La8LuSc7SbAsSe12S8Br2(20-1) surface [P1, #1]; r²SCAN (remark: may be polar); E_surf 0.68 J m-2
Ag3Sn5P6(110) surface [I-42m, #121]; r²SCAN (remark: perhaps lowered by a distortion); E_surf 0.67 J m-2
Hf3TaWSi3N(11-22) surface [P-6c2, #188]; r²SCAN; E_surf 2.24 J m-2
PtCu3(100) surface [Pm-3m, #221]; r²SCAN; E_surf 1.91 J m-2
Na2Tl5Ag3Mg2Hg2S14(100) surface [C222, #21]; r²SCAN (remark: may be polar); E_surf 0.73 J m-2
Ag3TaTe4(111) surface [P-43m, #215]; r²SCAN+rVV10 (remark: may be polar); E_surf 0.60 J m-2
BiZnO2F(102) surface [P4mm, #99]; r²SCAN+rVV10; E_surf 0.90 J m-2
NiPd3Si4(001) surface [P21/m, #11], no spin; r²SCAN; E_surf 1.57 J m-2
Pt2Zn(10-1) surface [P2/m, #10]; r²SCAN; E_surf 1.57 J m-2
NiMnAl2O6 [P-1], (11-1) surface; r²SCAN+U; E_surf 1.60 J m-2
BiCuRuS4 [P21], (001) surface; r²SCAN+rVV10; E_surf 0.37 J m-2
Ag4CrSn3Te8 [R-3m], (10-11) surface; r²SCAN; E_surf 0.34 J m-2
Ag2HgSnS4(010) surface [Pmn21, #31]; r²SCAN+rVV10; E_surf 0.31 J m-2
Mg6Ni13Rh3Si7 [R3m], (02-21) surface, no spin; r²SCAN; E_surf 1.97 J m-2
TaSe3(10-2) surface [P21/m, #11]; r²SCAN+rVV10 (remark: perhaps lowered by a distortion); E_surf 0.31 J m-2
Tl8HfMo6O24 [C2/m], (010) surface; r²SCAN; E_surf 0.18 J m-2